Simulation summary

1. α-cristobalite SiO₂(101) surface with 4.9 single silanol groups per nm², O atom (in a molecule with no bond to the surface; bonded to C; accepting 2 H bonds from O) of intact adsorbed CF3COOH, surface concentration Γ = 0.61 nm⁻²: r2SCAN ΔSCF on r2SCAN+rVV10 geometries (remark: not checked against measurements) O 1s core-electron binding energy shift (ΔCEBE) relative to O bound to C in an isolated CF₃COOH molecule -0.56 eV, initial-state term of ΔEB(O 1s) relative to O attached to C in CF₃COOH gas 0.48 eV, final-state component ΔE_final of the O 1s shift from O bonded to C in CF₃COOH gas -1.04 eV
2. a-In–Ga–Zn–O with cation ratio In:Ga:Zn = 1:1:2, O atom (neighbours Ga at 1.84 Å (which has 4 O), Ga at 1.88 Å (4 O), Zn at 2.06 Å (4 O), Zn at 2.44 Å (4 O)), defect-free, melt-quenched sample 5: HSE06 ΔSCF on r2SCAN geometries (remark: not checked against measurements; a learned potential made the glass) O 1s core-level shift (CLS) from the mean O binding energy in the pristine film 0.84 eV
3. wurtzite ZnO (P63mc), Hf on Zn's site, charge +2, atom: O with 1 Hf at 1.97 Å and 3 Zn at 2.08 Å, 2.0 Å from the defect: r2SCAN ΔSCF (remark: such values missed their lab check) ΔBE(O 1s) vs. defect-free bulk 1.60 eV, initial-state component of the oxygen 1s XPS chemical shift, referenced to the defect-free host 1.59 eV, final-state contribution to the O 1s core-level shift relative to the perfect crystal 0.01 eV
4. ZnGaInO₄ (No. 10), aluminum substituting for gallium, Ga and Zn ordered in rows, charge 0, atom: O with 1 Al at 1.80 Å, 2 Zn at 1.98 Å and 1 Ga at 2.18 Å, 1.8 Å from the defect: PBEsol ΔSCF on r2SCAN geometries (remark: such values missed their lab check) O 1s XPS chemical shift vs. the equivalent site in the defect-free crystal -0.09 eV, O 1s BE shift referenced to the mean over O sites in the pristine host 0.00 eV
5. bare Rh(111), O atom (in C6H5CoO; bonded to C, and to Rh of the surface) of the adsorbed product of the step CoCp(CO)2 → Co(C5H5)(CO)* + CO*, coverage 1.01 per nm²: RPBE ΔSCF on r2SCAN+rVV10 geometries (remark: not checked against measurements; the product may have lower forms) core-level O 1s binding-energy shift (relative to O bonded to C in gaseous CoCp(CO)2, after adding the adsorbate-free surface's work function) -3.16 eV
6. hydroxylated MgO(111) surface with 13.1 bridging OH groups per nm², O atom (in C2F3O2; bonded to C; accepting 2 H bonds from O) of the adsorbed product of the step OH* + CF3COOH → O2CCF3* + H2O, surface concentration Γ = 1.09 nm⁻²: PBEsol ΔSCF on r2SCAN+rVV10 geometries (remark: not checked against measurements; the product may have lower forms; less sure, as electrons probably drifted into a level that the hole pulls down) O 1s core-electron binding energy shift (ΔCEBE) relative to O bound to C in an isolated CF₃COOH molecule -4.07 eV
7. amorphous Al₂O₃ with 7.2 F atoms/nm², O atom (bonded to H and C; donating an H bond to F) of intact adsorbed acetic acid, surface concentration Γ = 0.90 nm⁻²: HSE06 ΔSCF on r2SCAN+rVV10 geometries (remark: not checked against measurements; one small patch, and a learned potential made the glass; the surface is metastable, as it has a lower form) BE(O 1s) − BE(O 1s of O bonded to H and C in gaseous AcOH) 1.06 eV
8. HfO₂ on SiO₂ (both amorphous, model 2), O atom (bonded to 1 Si at 1.65 Å and 2 Hf at 2.01 to 2.28 Å; 0.5 Å into the amorphous HfO2 from the interface) in a stack: HSE06 ΔSCF (remark: atoms' shifts narrowly missed their lab check; one small model of the interface) O 1s core-level shift with respect to the mean binding energy in the a-HfO₂ interior 1.26 eV
9. baddeleyite-type HfO₂, pair made of a nitrogen interstitial and a hydrogen interstitial, charge 0, atom: O with 1 N at 1.49 Å and 3 Hf at 2.18 to 2.21 Å, 1.5 Å from the defect: PBEsol ΔSCF on r2SCAN geometries (remark: such values missed their lab check) O 1s XPS chemical shift vs. the equivalent site in the defect-free crystal 2.18 eV, O 1s BE shift referenced to the mean over O sites in the pristine host 1.94 eV
10. bare Si(100), with buckled dimers (p(2×2)), O atom (bonded to H and C) of intact adsorbed EtCOOH, coverage 0.85 per nm²: PBEsol ΔSCF on r2SCAN+rVV10 geometries (remark: not checked against measurements) core-level O 1s binding-energy shift (relative to O bonded to H and C in gaseous EtCOOH) -2.80 eV
11. amorphous In-Ga-Zn oxide (In:Ga:Zn = 3:1:1), O atom (neighbours Zn at 1.90 Å (which has 4 O), Zn at 1.91 Å (5 O), In at 2.01 Å (4 O); 1.8 Å from the defect) at an O vacancy holding one H (charge -1; as H on metal; the missing O was bonded to 2 In and 2 Zn; nearest metals Ga at 1.6 Å, In at 1.6 Å, Zn at 2.1 Å, Ga at 3.2 Å and Zn at 3.4 Å): LAK ΔSCF on r2SCAN geometries (remark: not checked against measurements; a learned potential made the glass; it may ionize in a larger cell; metals trap two of the electrons, and in HSE06 such forms are almost never as stable as charge +1; without the cell's charged background, about 0.2 eV higher per unit of positive charge) O 1s core-level shift (CLS) from the mean O binding energy in the pristine film -1.41 eV
12. Si(001)–Si₄O₅N₂ interface, O atom (bonded to 2 Si at 1.61 to 1.62 Å with an angle of 161°; 2.6 Å from the defect's centre; 1.2 Å into the amorphous Si4O5N2 from the interface) at interstitial O (charge 0; 0.9 Å into the Si from the interface) in a stack: PBEsol ΔSCF on HSE06 geometries (remark: atoms' shifts narrowly missed their lab check; one small model of the interface) O 1s chemical shift relative to the same atom in the absence of the defect 0.11 eV, initial-state O 1s binding energy shift relative to the same atom in the defect-free structure -0.13 eV, final-state term of ΔEB(O 1s) relative to the same atom in the defect-free model 0.24 eV
13. amorphous Si₃N₄ (NH₂: 4.3 nm⁻², NH: 4.3 nm⁻²), O atom (bonded to Ru; accepting 2 H bonds from N) of intact adsorbed RuO4, surface concentration Γ = 0.86 nm⁻²: r2SCAN ΔSCF on r2SCAN+rVV10 geometries (remark: not checked against measurements; one small patch, and a learned potential made the glass; the surface is metastable, as it has a lower form; a bond of the surface opens; less sure, as electrons probably drifted into a level that the hole pulls down) O 1s core-electron binding energy shift (ΔCEBE) relative to O bound to Ru in an isolated RuO₄ molecule -4.76 eV, final-state component ΔE_final of the O 1s shift from O bonded to Ru in RuO₄ gas -2.15 eV
14. SiO₂ on polar-face GaN, O atom (bonded to 3 Si at 1.76 to 1.84 Å; 2.8 Å from the defect's centre; 2.9 Å into the amorphous SiO2 from the interface at the Ga face (0001) of GaN) at an O vacancy (charge +2; 4.4 Å into the amorphous SiO2 from the interface at the Ga face (0001) of GaN) in a stack: r2SCAN ΔSCF on HSE06 geometries (remark: atoms' shifts narrowly missed their lab check; one small model of the interface; includes a wider rearrangement of the stack; atoms move off their sites; the defect has rebonded away from its first site) O 1s chemical shift from the average binding energy in the bulk-like region of the amorphous SiO₂ in the absence of the defect 1.86 eV
15. In-Ga-O in the amorphous phase (In:Ga at. ratio 3:1), O atom (neighbours In at 2.18 Å (which has 5 O), In at 2.20 Å (6 O), In at 2.22 Å (5 O), In at 2.40 Å (6 O); 2.4 Å from the defect) at an O vacancy holding one H (charge +1; as H on metal; the missing O was bonded to 4 In; nearest metals In at 2.0 Å, In at 2.4 Å, In at 2.5 Å, In at 2.6 Å and In at 3.2 Å): HSE06 ΔSCF on r2SCAN geometries (remark: not checked against measurements; a learned potential made the glass; without the cell's charged background, about 0.2 eV higher per unit of positive charge) O 1s core-level shift (CLS) from the mean O binding energy in the pristine film -0.11 eV
16. amorphous In-Ga-Zn oxide (In:Ga:Zn = 5:1:6), O atom (neighbours In at 2.05 Å (which has 5 O), In at 2.15 Å (5 O), In at 2.31 Å (6 O), In at 2.54 Å (6 O); 2.59 Å from the defect) at an O vacancy (charge +2; the missing O was bonded to 3 In and 1 Zn; nearest metals In at 2.4 Å, In at 2.5 Å, Zn at 2.7 Å, In at 2.9 Å and Zn at 3.1 Å): r2SCAN ΔSCF (remark: not checked against measurements; a learned potential made the glass; without the cell's charged background, about 0.2 eV higher per unit of positive charge) O 1s core-level shift (CLS) from the mean O binding energy in the pristine film 0.46 eV
17. a-In–Ga–Zn–O with cation ratio In:Ga:Zn = 2:1:1, O atom (neighbours Ga at 1.85 Å (which has 4 O), Zn at 1.99 Å (4 O), In at 2.12 Å (6 O), In at 2.33 Å (5 O)), defect-free, melt-quenched sample 5: LAK ΔSCF on r2SCAN geometries (remark: not checked against measurements; a learned potential made the glass) O 1s core-level shift (CLS) from the mean O binding energy in the pristine film 0.27 eV
18. bare Ge(100) p(2×2) surface with tilted dimers, O atom (bonded to H and C, and to Ge of the surface) of intact adsorbed iPrOH, surface concentration Γ = 0.78 nm⁻²: r2SCAN ΔSCF on r2SCAN+rVV10 geometries (remark: not checked against measurements) core-level O 1s binding-energy shift (relative to O bonded to H and C in gaseous iPrOH) -0.10 eV, initial-state part of the O 1s shift (relative to O bonded to H and C in gaseous iPrOH) 2.78 eV, final-state (screening) part of the O 1s shift (relative to O bonded to H and C in gaseous iPrOH) -2.88 eV
19. N-incorporated SiO₂ on the polar surfaces of 4H-SiC, O atom (bonded to 2 Si at 1.62 to 1.63 Å with an angle of 124°; 0.9 Å into the amorphous SiO2 from the interface at the Si face (0001) of 4H-SiC) in a stack: HSE06 ΔSCF (remark: atoms' shifts narrowly missed their lab check; one small model of the interface) O 1s core-level shift with respect to the mean binding energy in the a-SiO₂ interior -0.80 eV
20. beta-Ga₂O₃ (No. 12), pair made of a hydrogen interstitial and magnesium substituting for gallium, charge 0, on the Ga site with 6 O at 1.94 to 2.07 Å, atom: O with 1 H at 0.98 Å, 2 Ga at 1.91 to 2.09 Å and 1 Mg at 2.19 Å, 1.0 Å from the defect: HSE06 ΔSCF on r2SCAN geometries (remark: such values missed their lab check) O 1s XPS chemical shift vs. the equivalent site in the defect-free crystal 2.06 eV, O 1s BE shift referenced to the mean over O sites in the pristine host 1.83 eV
21. SiO2 on Si(001) under 1.5% biaxial tension, O atom (bonded to 2 Si at 1.62 Å with an angle of 148°; 5.5 Å into the amorphous SiO2 from the interface) in a stack: HSE06 ΔSCF (remark: atoms' shifts narrowly missed their lab check; one small model of the interface) O 1s core-level shift with respect to the mean binding energy in the a-SiO₂ interior 0.06 eV
22. fluorinated hexagonal La2O3(0001), with 15.0 F per nm², surface O atom (bonded to 4 La; 2.3 Å below the surface's top heavy atom): HSE06 ΔSCF on r2SCAN+rVV10 geometries (remark: its lab check passed, but had no case like this; one of several forms of this termination; the surface is metastable, as it has a lower form; the substrate's O line converged slowly; a little less sure, as it converged slowly) EB(O 1s) − EB(substrate O 1s) 0.19 eV
23. amorphous HfO2 between TiN(001) electrodes with 5.2 more O per nm², O atom (bonded to 1 B at 1.38 Å and 2 Hf at 2.15 to 2.26 Å; bonded to the added B; 3.5 Å into the amorphous HfO2 from the electrode's outer plane) at interstitial B (2.4 Å into the amorphous HfO2 from the electrode's outer plane) in a stack: LAK ΔSCF on r2SCAN geometries (remark: atoms' shifts narrowly missed their lab check; one small model of the interface; the stack has a lower, rebuilt form; includes a wider rearrangement of the stack) O 1s chemical shift relative to the same atom in the absence of the defect 1.47 eV
24. amorphous HfO₂ on an amorphous Al₂O₃ substrate, O atom (bonded to 3 Al at 1.78 to 2.01 Å and 1 Hf at 2.66 Å; 2.4 Å from the defect's centre; 1.5 Å into the amorphous Al2O3 from the interface) at an O vacancy (charge 0; 0.3 Å into the amorphous Al2O3 from the interface) in a stack: r2SCAN ΔSCF on HSE06 geometries (remark: atoms' shifts narrowly missed their lab check; one small model of the interface; the band offset between the layers probably has the wrong sign) O 1s chemical shift from the average binding energy in the bulk-like region of the amorphous HfO₂ in the absence of the defect 1.08 eV
25. bare Cu(111) surface, O atom (bonded to H and C) of intact adsorbed HCOOH, surface concentration Γ = 1.14 nm⁻²: RPBE ΔSCF on r2SCAN+rVV10 geometries (remark: not checked against measurements) binding-energy shift ΔEb of the O 1s photoemission peak after adding the work function of the surface without adsorbates, taking O attached to H and C in gas-phase HCOOH as zero -2.51 eV
26. amorphous Al₂O₃ on an amorphous InGaZn₄O₇ substrate, O atom (bonded to 2 Al at 1.77 to 1.90 Å and 1 Ga at 1.86 Å; 0.4 Å into the amorphous Al2O3 from the interface) in a stack: HSE06 ΔSCF (remark: atoms' shifts narrowly missed their lab check; one small model of the interface; includes this model's interface dipole) O 1s core-level shift with respect to the mean binding energy in the a-InGaZn₄O₇ interior 1.23 eV
27. bare TiN(100), O atom (in C8H10O2Ru; bonded to C, and to Ti of the surface; O-C 1.20 Å, O-surface Ti 2.22 Å) of the adsorbed product of the step Ru(dmbd)(CO)3 → Ru(dmbd)(CO)2* + CO* (dmbd = 2,3-dimethylbutadiene), coverage 0.86 per nm²: r2SCAN ΔSCF on r2SCAN+rVV10 geometries (remark: not checked against measurements; the product may have lower forms) O 1s XPS chemical shift with respect to O bound to C in gas-phase Ru(DMBD)(CO)₃, aligned to the vacuum level by adding the adsorbate-free surface's work function -4.09 eV, initial-state part of the O 1s shift (relative to O bonded to C in gaseous Ru(dmbd)(CO)3, after adding the adsorbate-free surface's work function) -1.82 eV, final-state (screening) part of the O 1s shift (relative to O bonded to C in gaseous Ru(dmbd)(CO)3, after adding the adsorbate-free surface's work function) -2.27 eV
28. clean (110) surface of RuAl, O atom (bonded to C, and to Ru of the surface; one of 2 alike) of intact adsorbed CoCp(CO)2, surface concentration Γ = 1.00 nm⁻²: PBEsol ΔSCF on r2SCAN+rVV10 geometries (remark: not checked against measurements) core-level O 1s binding-energy shift (relative to O bonded to C in gaseous CoCp(CO)2, after adding the adsorbate-free surface's work function) -3.27 eV
29. amorphous SiO2 on β-Ga2O3(010), O atom (bonded to 1 Si at 1.59 Å and 1 Ga at 1.82 Å with an angle of 157°; 1.0 Å into the β-Ga2O3 from the interface) in a stack: PBEsol ΔSCF on HSE06 geometries (remark: atoms' shifts narrowly missed their lab check; one small model of the interface) shift in the oxygen 1s binding energy from its average in the interior of the beta-Ga₂O₃ -0.83 eV, initial-state part of the O 1s shift (relative to the mean line inside the β-Ga2O3) -1.45 eV, final-state (screening) part of the O 1s shift (relative to the mean line inside the β-Ga2O3) 0.62 eV
30. CoSi₂(111) (bare, Si-Co-Si termination), O atom (in OS; bonded to S, and to Si of the surface) of reacted SOCl2 (split into OS (on Co and Si) and 2 × Cl (on Co and Si)), surface concentration Γ = 0.91 nm⁻²: PBEsol ΔSCF on r2SCAN+rVV10 geometries (remark: not checked against measurements; other products may be lower) ΔEB(O 1s) relative to S-bonded O in SOCl₂ gas with the surface's pre-adsorption work function added -3.02 eV